First-principles data

1. EtOH adsorbed on AlN(0001), with OH on three in four of the top Al atoms and H2O on the rest, non-dissociative adsorption, θ = 1.00 nm⁻²: r²SCAN+rVV10 (remark: the slab has an unscreened polarization field; the surface is metastable, as it has a lower form) deformation energy of the surface 0.33 eV, deformation energy of the adsorbate 0.06 eV, interaction energy of the deformed adsorbate and surface -1.21 eV, nonlocal dispersion term of the adsorption energy -0.20 eV